Simulation summary

When Zr7O11N2 (P1) is calculated with DFT-r2SCAN, the n(Zr 4d) per atom summed over filled states is 1.8, the occupied Zr 4d band centre relative to the VBM is -3.54 eV, the n(O 2p) per atom summed over filled states is 4.9, the occupied O 2p band centre relative to the VBM is -3.00 eV, the n(N 2p) per atom summed over filled states is 4.2 and the occupied N 2p band centre relative to the VBM is -1.28 eV.
When ZnInAlTe2Se2 (P1) is calculated with r2SCAN+rVV10, the n(Te 5s) per atom summed over filled states is 1.7, the occupied Te 5s band centre relative to the VBM is -10.80 eV, the n(Te 5p) per atom summed over filled states is 4.5, the occupied Te 5p band centre relative to the VBM is -2.20 eV, the n(Se 4p) per atom summed over filled states is 4.7 and the occupied Se 4p band centre relative to the VBM is -2.77 eV.